1. V_O with 2 added H near the a-Al₂O₃/a-InGaZnO₄ interface, 1.2 Å into the a-Al₂O₃ from interface 1: hybrid DFT (HSE06) (remark: one site in one model; includes a wider rearrangement of the stack; a lower structure may be missing; the passivant doesn't stay bonded at the defect; its depth differs with its charge; not checked against measurements) binding energy (positive if bound) relative to 2 free H atoms (charge +2 before and after) 4.67 eV, binding energy (positive if bound) relative to 2 free H atoms (Fermi level at the CBM of amorphous InGaZnO4) 4.67 eV
2. V_O with 2 added H near the a-Al₂O₃/a-InGaZn₄O₇ interface, 1.9 Å into the a-Al₂O₃ from interface 1: hybrid DFT (HSE06) (remark: one site in one model; a lower structure may be missing; not checked against measurements) binding energy (positive if bound) relative to 2 free H atoms (charge +2 before and after) 4.31 eV, binding energy (positive if bound) relative to 2 free H atoms (Fermi level at the CBM of amorphous InGaZn4O7) 4.31 eV